monoclinic Zn2Cd4Te5Se (Cm) / GLLB-SC / mean electron mass 0.09 m_e